Calculated properties

Calculations on a surface Hf atom (bonded to 5 O, and to O of the adsorbate; 0.9 Å below the adsorbate-free surface's top heavy atom; one of 2 alike) beside reacted EtOH (split into C2H5O (on Hf) and H (on O)) on bare m-HfO2(001) surface (coverage 0.95 per nm²) with r2SCAN ΔSCF on r2SCAN+rVV10 geometries (remark: its lab check passed, but had no case like this; the surface is metastable, as it has a lower form; its calibration, in a metal, may not carry over; other products may be lower; less sure for a transition metal in a compound) yield a core-level Hf 4f7/2 binding energy (from the vacuum level of the adsorbate-free surface, calibrated to one measured line) of 22.15 eV.